DFT results

Task: estimate the DFT-LDA result for Mo2GeC (P3m1) (remark: doubtful).
Answer: Fermi-level density of states 0.337 states/eV per atom

Task: estimate the DFT-LDA result for CuMgAlAs2 (Pmmm) (remark: doubtful).
Answer: Fermi-level density of states 0.337 states/eV per atom

Task: estimate the r²SCAN+rVV10 result for TaMoSe3S (P3m1).
Answer: Fermi-level density of states 0.487 states/eV per atom

Task: estimate the GGA-PBEsol result for PtNiGe2 (Pmn21) (+2% uniaxial strain along [001]).
Answer: Fermi-level density of states 0.361 states/eV per atom

Q: What does GGA-PBEsol give for SrZrSi2 (Amm2) (+1% biaxial strain in the (001) plane, other dimensions held)?
A: The Fermi-level density of states is 0.526 states/eV per atom, the average Fermi velocity is 3.912 10⁵ m/s, the total energy per atom referenced to zero strain is 2.958 meV/atom and the average of the two in-plane principal stresses (tension taken as positive) is 2.088 GPa.

Q: What does vdW-DF2 give for Zn2HgSn (Cm)?
A: The Fermi-level density of states is 0.322 states/eV per atom.

Q: What does optB86b-vdW give for Ti4GaAl3 (Pmmm) (+1.5% biaxial strain in the (010) plane)?
A: The Fermi-level density of states is 0.864 states/eV per atom.

Task: estimate the revTPSS result for Pd2Cu2InGa (P-6m2).
Answer: Fermi-level density of states 0.368 states/eV per atom

Task: estimate the GGA-PBEsol result for Ta2NbSi6 (C222).
Answer: Fermi-level density of states 0.361 states/eV per atom

Q: What does GGA-PBE give for PbSiGe2 (P3m1) (+1.5% biaxial strain in the (0001) plane)?
A: The Fermi-level density of states is 0.255 states/eV per atom, the total energy per atom referenced to zero strain is 3.583 meV/atom and the average of the two in-plane principal stresses (tension taken as positive) is 1.430 GPa.

Q: What does GGA-PBE give for MgCuO2 (R-3m)?
A: The Fermi-level density of states is 0.907 states/eV per atom, the average Fermi velocity is 1.316 10⁵ m/s, the DOS spin polarization near E_F is -100 % and the maximum local spin moment is 0.585 μB.

Task: estimate the GGA-PBEsol result for Ni2AgSn (Fm-3m) (+2.4% biaxial strain in the (111) plane).
Answer: Fermi-level density of states 0.576 states/eV per atom, average Fermi velocity 6.134 10⁵ m/s, total energy per atom referenced to zero strain 13.99 meV/atom and average of the two in-plane principal stresses (tension taken as positive) 6.393 GPa

Task: estimate the GGA-PBE result for Ta3Ru3Ge2Si (P-6).
Answer: Fermi-level density of states 0.712 states/eV per atom

Q: What does PBE+D3(BJ) give for AuBiO2 (P4mm) (on the lattice of AgBiO2)?
A: The Fermi-level density of states is 0.180 states/eV per atom and the average Fermi velocity is 1.992 10⁵ m/s.

Task: estimate the GGA-PBE result for WP (P-6m2).
Answer: Fermi-level density of states 0.370 states/eV per atom and average Fermi velocity 6.984 10⁵ m/s

Task: estimate the GGA-PBE result for W2NbS4Se2 (Cm).
Answer: Fermi-level density of states 0.364 states/eV per atom

Q: What does TPSS give for GaAlNP (Pmm2)?
A: The Fermi-level density of states is 0.030 states/eV per atom.

Q: What does GGA-PBEsol give for VN (Fm-3m) (at 9 GPa)?
A: The Fermi-level density of states is 0.821 states/eV per atom, the average Fermi velocity is 4.754 10⁵ m/s, the polycrystalline shear modulus in the Voigt-Reuss-Hill approximation is 193.2 GPa, the VRH-averaged elastic modulus E is 496.0 GPa, the elastic stiffness coefficient c12 is 181.7 GPa and the elastic stiffness coefficient c44 is 142.7 GPa.
As measured, VN (NaCl type, Fm-3m) at ambient pressure has a shear modulus of 142 GPa. As measured, VN (cubic, Fm-3m) has a C12 of 142 GPa (epitaxial single-crystal film on MgO(001), 2.6 um thick, SAW velocity directional variation) and a C44 of 132 GPa (epitaxial single-crystal film on MgO(001), 2.6 um thick, SAW velocity directional variation). As measured, VN (cubic, Fm-3m) at ambient pressure has a Young's modulus of 380 GPa (298 K).

Task: estimate the BLYP result for FeCoZnSi (F-43m) (at 6 GPa).
Answer: Fermi-level density of states 1.317 states/eV per atom, average Fermi velocity 2.069 10⁵ m/s, DOS spin polarization near E_F -69.15 % and maximum local spin moment 2.409 μB

Task: estimate the DFT-LDA result for IrMoO4 (Cmmm) (at 10 GPa) (remark: not the ground state).
Answer: Fermi-level density of states 0.549 states/eV per atom, DOS spin polarization near E_F 22.22 % and maximum local spin moment 0.191 μB

Q: What does MS2 give for CoNiGeSi (P2_1) (-1.5% biaxial strain in the (100) plane, other dimensions held)?
A: The Fermi-level density of states is 0.447 states/eV per atom.

Task: estimate the PBE+D4 result for Mg7La (P4/mmm) (-1% biaxial strain in the (001) plane).
Answer: Fermi-level density of states 0.470 states/eV per atom and average of the two in-plane principal stresses (tension taken as positive) -0.674 GPa

Task: estimate the GGA-PBE result for ZrN (P-6m2) (on the lattice of NbN).
Answer: Fermi-level density of states 0.735 states/eV per atom and average Fermi velocity 3.376 10⁵ m/s

Task: estimate the DFT-LDA result for a sheet of NbPt2Se3S3.
Answer: Fermi-level density of states 0.361 states/eV per atom